compound & space group & system & method & remark & E − E(Pmm2 ordering) [meV/atom] \\
\hline
orthorhombic Nb1 S8 W3 & #63 & - & PBE+D3(BJ) & - & -4.293 \\
orthorhombic ordered W0.5Mo0.5O3 & #63 & 100% unlike-species pairs, Cmcm ordering & PBE & doubtful: the cells may differ in a second way, such as a distortion that only some of them made, so their differences needn't come from the stated change & 2.605 \\
cubic ordered BaHf0.5Ti0.5O3 & #225 & - & PBEsol+U & doubtful: it includes the strain energy of another functional's geometry & -14.63 \\
orthorhombic ordered Sn0.75Ge0.25O2 & #47 & - & PBE & - & 11.64 \\
BaSrTi2O6 & P4/mmm & - & rSCAN & doubtful: it includes the strain energy of another functional's geometry & 4.147 \\
tetragonal ordered Cd0.5Zn0.5Se0.5Te0.5 & #119 & - & Stillinger-Weber (force field) & - & 3.628 \\
orthorhombic ordered In0.5Al0.25Ga0.25As0.75Sb0.25 & #38 & 50% unlike-species pairs, Amm2 ordering & vdW-DF-cx & doubtful: it includes the strain energy of another functional's geometry & 7.840 \\
orthorhombic ordered Ba0.5Sr0.5ZrO3 & #38 & - & HSE06 & doubtful: it includes the strain energy of another functional's geometry & -3.355 \\
orthorhombic As4 Mo3 Ta1 & #42 & - & PBEsol & doubtful: it includes the strain energy of another functional's geometry & 0.299 \\
orthorhombic ordered AlP0.25As0.5Sb0.25 & #39 & - & PBE & doubtful: it includes the strain energy of another functional's geometry & 4.552 \\
KLaTi2O6 & Fm-3m & - & BLYP & - & 54.87 \\